GeSiN2O (space group Cm) | GGA-PBE | volume per atom 13.1 Å³/atom
Nb2V2CN3 (space group Imm2) | MACE-MPA-0 (machine-learned potential) | volume per atom 10.1 Å³/atom
HfZrSi2O8 (space group P2) | SevenNet-0 (machine-learned potential) | volume per atom 11.5 Å³/atom
Cs2Rb3KBr6 (space group Cmmm) | SevenNet-l3i5 (machine-learned potential) | volume per atom 38.4 Å³/atom